{"compound": "complexation equilibrium [SnCl3(OH)(H2O)2] + H⁺ + Cl⁻ ⇌ [SnCl4(H2O)2] + H2O in aqueous medium", "method": "ωB97M-V/SMD//B3LYP-D4 with no outer waters and a literature proton hydration energy", "remark": "not checked against measurements, and ωB97M-V/SMD's mean absolute error on binding constants is 8.1 log units", "log10 of the equilibrium constant at 25 °C": 4.9, "standard Gibbs energy of reaction at 25 °C [kJ/mol]": -28.1}
{"compound": "formation of [WO2(C6H4NO2)(OH)(H2O)] from [WO2(OH)2(H2O)2] and C6H5NO2 in aqueous solution with release of 2 H2O", "system": "ligand, in any protonation state: picolinate", "method": "ωB97M-V/SMD//B3LYP-D4 with 12 explicit outer waters plus a DLPNO-CCSD(T) correction found without them", "remark": "not checked against measurements, and ωB97M-V/SMD's mean absolute error on binding constants is 1.8 log units", "log10 of the equilibrium constant at 25 °C": 3.5}
{"compound": "complexation reaction [TaO(OH)3(H2O)2] + H4SiO4 ⇌ [Ta(H3SiO4)(OH)4(H2O)] + H2O in aqueous medium", "system": "ligand, in any protonation state: silicate", "method": "DLPNO-CCSD(T)/CBS//B3LYP-D4 plus ωB97M-V/SMD solvation with no outer waters", "remark": "not checked against measurements, and ωB97M-V/SMD's mean absolute error on binding constants is 8.1 log units", "log10 of the equilibrium constant at 25 °C": 0.5}
{"compound": "the aqueous equilibrium [TaO(OH)3(H2O)2] + C2H8O7P2 ⇌ [Ta(C2H6O7P2)(OH)3(H2O)] + 2 H2O", "system": "ligand, in any protonation state: 1-hydroxyethane-1,1-diphosphonate", "method": "PBE0-D3(BJ)/SMD//B3LYP-D4 with no outer waters", "remark": "not checked against measurements, and ωB97M-V/SMD's mean absolute error on binding constants is 8.1 log units", "log10 of the equilibrium constant at 25 °C": 17.3}
{"compound": "the aqueous equilibrium [Sn(OH)6]²⁻ + Cl⁻ + H⁺ ⇌ [SnCl(OH)5]²⁻ + H2O", "method": "ωB97M-V/C-PCM//B3LYP-D4 with no outer waters and a literature proton hydration energy", "remark": "not checked against measurements, and ωB97M-V/SMD's mean absolute error on binding constants is 8.1 log units", "log10 of the equilibrium constant at 25 °C": 12.1}
{"compound": "aqueous equilibrium [TiOCl2(OH)2(H2O)]²⁻ + Cl⁻ + H⁺ ⇌ [TiOCl3(OH)]²⁻ + 2 H2O", "method": "ωB97M-V/SMD//B3LYP-D4 with 12 explicit outer waters", "remark": "not checked against measurements, and ωB97M-V/SMD's mean absolute error on binding constants is 1.8 log units; a species often fell apart among outer waters", "log10 of the equilibrium constant at 25 °C": -0.3, "standard Gibbs energy of reaction at 25 °C [kJ/mol]": 1.8}
{"compound": "formation of [VO2(C2H4O2)(H2O)3]⁺ from [VO2(H2O)4]⁺ and C2H4O2 in aqueous solution with release of H2O", "system": "ligand, in any protonation state: acetate", "method": "ωB97M-V/SMD//B3LYP-D4 with 12 explicit outer waters plus a DLPNO-CCSD(T) correction found without them", "remark": "not checked against measurements, and ωB97M-V/SMD's mean absolute error on binding constants is 1.8 log units", "log10 of the equilibrium constant at 25 °C": -1.8}
{"compound": "ligand exchange between [WO2(C2H3O2)(OH)3]²⁻ and C2H4O2 in water (yielding [WO2(C2H3O2)2(OH)2]²⁻ + H2O)", "system": "ligand, in any protonation state: acetate", "method": "PBE0-D3(BJ)/SMD//B3LYP-D4 with 12 explicit outer waters", "remark": "not checked against measurements, and ωB97M-V/SMD's mean absolute error on binding constants is 1.8 log units", "log10 of the equilibrium constant at 25 °C": 4.9}
{"compound": "complexation reaction [NbO(OH)3(H2O)2] + NH3 ⇌ [NbO(NH3)(OH)3(H2O)] + H2O in aqueous medium", "method": "ωB97M-V/SMD//B3LYP-D4 with 12 explicit outer waters plus a DLPNO-CCSD(T) correction found without them", "remark": "not checked against measurements, and ωB97M-V/SMD's mean absolute error on binding constants is 1.8 log units", "log10 of the equilibrium constant at 25 °C": 2.8}
{"compound": "the aqueous equilibrium [TaO(OH)3(H2O)2] + C2F3O2⁻ + H⁺ ⇌ [Ta(C2F3O2)(OH)4(H2O)] + H2O", "system": "ligand, in any protonation state: trifluoroacetate", "method": "ωB97M-V/SMD//B3LYP-D4 with 12 explicit outer waters plus a DLPNO-CCSD(T) correction found without them", "remark": "not checked against measurements, and ωB97M-V/SMD's mean absolute error on binding constants is 1.8 log units", "log10 of the equilibrium constant at 25 °C": 0.1}
{"compound": "reaction of [WF6(OH)]⁻ with HF in water to give [WF7]⁻ and H2O", "method": "DLPNO-CCSD(T)/CBS//B3LYP-D4 plus ωB97M-V/SMD solvation with no outer waters", "remark": "not checked against measurements, and ωB97M-V/SMD's mean absolute error on binding constants is 8.1 log units", "log10 of the equilibrium constant at 25 °C": 1.5}
{"compound": "the aqueous equilibrium [TaO(OH)3(H2O)2] + Cl⁻ + H⁺ ⇌ [TaCl(OH)4(H2O)] + H2O", "method": "ωB97M-V/C-PCM//B3LYP-D4 with no outer waters and a literature proton hydration energy", "remark": "not checked against measurements, and ωB97M-V/SMD's mean absolute error on binding constants is 8.1 log units", "log10 of the equilibrium constant at 25 °C": 6.2}
{"compound": "reaction of [NbOF4(H2O)]⁻ with HF in water to give [NbF5(OH)]⁻ and H2O", "method": "ωB97M-V/SMD//B3LYP-D4 with 12 explicit outer waters", "remark": "not checked against measurements, and ωB97M-V/SMD's mean absolute error on binding constants is 1.8 log units", "log10 of the equilibrium constant at 25 °C": -1.5, "standard Gibbs energy of reaction at 25 °C [kJ/mol]": 8.8}
{"compound": "aqueous equilibrium [TeCl(OH)3(H2O)2] + Cl⁻ + H⁺ ⇌ [TeCl2(OH)2(H2O)] + 2 H2O", "method": "PBE0-D3(BJ)/SMD//B3LYP-D4 with no outer waters and a literature proton hydration energy", "remark": "not checked against measurements, and ωB97M-V/SMD's mean absolute error on binding constants is 8.1 log units", "log10 of the equilibrium constant at 25 °C": 9.4}
{"compound": "complexation reaction [As(OH)3] + C2H4O2 ⇌ [As(C2H3O2)(OH)2] + H2O in aqueous medium", "system": "ligand, in any protonation state: acetate", "method": "r²SCAN-D4/SMD//B3LYP-D4 with 12 explicit outer waters", "remark": "not checked against measurements, and ωB97M-V/SMD's mean absolute error on binding constants is 1.8 log units; a structure keeps a stray imaginary mode", "log10 of the equilibrium constant at 25 °C": -1.3}
{"compound": "ligand exchange between [MoO4]²⁻ and C2H5NO2 in water (yielding [MoO3(C2H3NO2)]²⁻ + H2O)", "system": "ligand, in any protonation state: acetohydroxamate", "method": "DLPNO-CCSD(T)/CBS//B3LYP-D4 plus ωB97M-V/SMD solvation with no outer waters", "remark": "not checked against measurements, and ωB97M-V/SMD's mean absolute error on binding constants is 8.1 log units", "log10 of the equilibrium constant at 25 °C": 4.1}
{"compound": "aqueous equilibrium [NbO(OH)4(H2O)]⁻ + C2H5NO2 ⇌ [NbO(C2H4NO2)(OH)3]⁻ + 2 H2O", "system": "ligand, in any protonation state: glycinate", "method": "r²SCAN-D4/SMD//B3LYP-D4 with no outer waters", "remark": "not checked against measurements, and ωB97M-V/SMD's mean absolute error on binding constants is 8.1 log units", "log10 of the equilibrium constant at 25 °C": 4.7}
{"compound": "reaction of [MoO3(OH)]⁻ with C6H6O in water to give [MoO3(C6H5O)]⁻ and H2O", "system": "ligand, in any protonation state: phenolate", "method": "PBE0-D3(BJ)/SMD//B3LYP-D4 with no outer waters", "remark": "not checked against measurements, and ωB97M-V/SMD's mean absolute error on binding constants is 8.1 log units", "log10 of the equilibrium constant at 25 °C": -1.9}
{"compound": "formation of [As(C6H4O2)(OH)] from [As(OH)3] and C6H6O2 in aqueous solution with release of 2 H2O", "system": "ligand, in any protonation state: catecholate", "method": "LC-ωPBE-D3(BJ)/SMD//B3LYP-D4 with no outer waters", "remark": "not checked against measurements, and ωB97M-V/SMD's mean absolute error on binding constants is 8.1 log units", "log10 of the equilibrium constant at 25 °C": 1.2}
{"compound": "the aqueous equilibrium [Zr(OH)4(H2O)2] + C2H4O2 ⇌ [Zr(C2H3O2)(OH)3(H2O)2] + H2O", "system": "ligand, in any protonation state: acetate", "method": "ωB97M-V/SMD//B3LYP-D4 with no outer waters", "remark": "not checked against measurements, and ωB97M-V/SMD's mean absolute error on binding constants is 8.1 log units", "log10 of the equilibrium constant at 25 °C": 4.7, "standard Gibbs energy of reaction at 25 °C [kJ/mol]": -27.1}
{"compound": "aqueous equilibrium [NbO(OH)4(H2O)]⁻ + C6H6O2 ⇌ [NbO(C6H4O2)(OH)2(H2O)]⁻ + 2 H2O", "system": "ligand, in any protonation state: catecholate", "method": "DLPNO-CCSD(T)/CBS//B3LYP-D4 plus ωB97M-V/SMD solvation with no outer waters", "remark": "not checked against measurements, and ωB97M-V/SMD's mean absolute error on binding constants is 8.1 log units", "log10 of the equilibrium constant at 25 °C": 11.5}
{"compound": "complexation reaction [ZrF3(OH)(H2O)4] + HF ⇌ [ZrF4(H2O)4] + H2O in aqueous medium", "method": "ωB97M-V/SMD//B3LYP-D4 with no outer waters", "remark": "not checked against measurements, and ωB97M-V/SMD's mean absolute error on binding constants is 8.1 log units", "log10 of the equilibrium constant at 25 °C": 10.4, "standard Gibbs energy of reaction at 25 °C [kJ/mol]": -59.2}
{"compound": "the aqueous equilibrium [Ti(OH)4(H2O)2] + H3P2O7⁻ + H⁺ ⇌ [TiO(H2P2O7)(H2O)3] + 2 H2O", "system": "ligand, in any protonation state: pyrophosphate", "method": "PBE0-D3(BJ)/SMD//B3LYP-D4 with no outer waters and a literature proton hydration energy", "remark": "not checked against measurements, and ωB97M-V/SMD's mean absolute error on binding constants is 8.1 log units", "log10 of the equilibrium constant at 25 °C": 18.1}
{"compound": "formation of [Ta(C2H3O2)2(OH)3] from [Ta(C2H3O2)(OH)4(H2O)] and C2H4O2 in aqueous solution with release of 2 H2O", "system": "ligand, in any protonation state: acetate", "method": "r²SCAN-D4/SMD//B3LYP-D4 with 12 explicit outer waters", "remark": "not checked against measurements, and ωB97M-V/SMD's mean absolute error on binding constants is 1.8 log units", "log10 of the equilibrium constant at 25 °C": -1.9}
{"compound": "reaction of [Sb(HO2)(OH)5]⁻ with H2O2 in water to give [Sb(HO2)2(OH)4]⁻ and H2O", "system": "ligand, in any protonation state: peroxide", "method": "PBE0-D3(BJ)/SMD//B3LYP-D4 with 12 explicit outer waters", "remark": "not checked against measurements, and ωB97M-V/SMD's mean absolute error on binding constants is 1.8 log units", "log10 of the equilibrium constant at 25 °C": 1.1}
{"compound": "formation of [Ti(NO2)(OH)3(H2O)] from [Ti(OH)4(H2O)2] and HNO2 in aqueous solution with release of 2 H2O", "system": "ligand, in any protonation state: nitrite", "method": "ωB97M-V/C-PCM//B3LYP-D4 with no outer waters", "remark": "not checked against measurements, and ωB97M-V/SMD's mean absolute error on binding constants is 8.1 log units", "log10 of the equilibrium constant at 25 °C": 5.4}
{"compound": "aqueous equilibrium [MoO3(H2SiO4)]²⁻ + H4SiO4 + H2O ⇌ [MoO3(H3SiO4)2(H2O)]²⁻", "system": "ligand, in any protonation state: silicate", "method": "LC-ωPBE-D3(BJ)/SMD//B3LYP-D4 with no outer waters", "remark": "not checked against measurements, and ωB97M-V/SMD's mean absolute error on binding constants is 8.1 log units", "log10 of the equilibrium constant at 25 °C": -2.9}
{"compound": "formation of [VOF(OH)(H2O)3]⁺ from [VO2(H2O)4]⁺ and HF in aqueous solution with release of H2O", "method": "ωB97M-V/C-PCM//B3LYP-D4 with no outer waters", "remark": "not checked against measurements, and ωB97M-V/SMD's mean absolute error on binding constants is 8.1 log units", "log10 of the equilibrium constant at 25 °C": 4.5}
{"compound": "formation of [TiO(C3H2O4)(H2O)3] from [Ti(OH)4(H2O)2] and C3H4O4 in aqueous solution with release of 2 H2O", "system": "ligand, in any protonation state: malonate", "method": "PBE0-D3(BJ)/SMD//B3LYP-D4 with 12 explicit outer waters", "remark": "not checked against measurements, and ωB97M-V/SMD's mean absolute error on binding constants is 1.8 log units", "log10 of the equilibrium constant at 25 °C": 11.6}
{"compound": "the aqueous equilibrium [HfCl2(OH)2(H2O)2] + Cl⁻ + H⁺ ⇌ [HfCl3(OH)(H2O)2] + H2O", "method": "r²SCAN-D4/SMD//B3LYP-D4 with no outer waters and a literature proton hydration energy", "remark": "not checked against measurements, and ωB97M-V/SMD's mean absolute error on binding constants is 8.1 log units", "log10 of the equilibrium constant at 25 °C": 5.7}
{"compound": "formation of [WO3F(OH)]²⁻ from [WO4]²⁻ and HF in aqueous solution", "method": "ωB97M-V/SMD//B3LYP-D4 with 12 explicit outer waters plus a DLPNO-CCSD(T) correction found without them", "remark": "not checked against measurements, and ωB97M-V/SMD's mean absolute error on binding constants is 1.8 log units", "log10 of the equilibrium constant at 25 °C": -0.3}
{"compound": "the aqueous equilibrium [Ge(OH)4] + C2H5NO2 ⇌ [Ge(C2H4NO2)(OH)3] + H2O", "system": "ligand, in any protonation state: acetohydroxamate", "method": "ωB97M-V/SMD//B3LYP-D4 with 12 explicit outer waters", "remark": "not checked against measurements, and ωB97M-V/SMD's mean absolute error on binding constants is 1.8 log units", "log10 of the equilibrium constant at 25 °C": 1.5, "standard Gibbs energy of reaction at 25 °C [kJ/mol]": -8.7}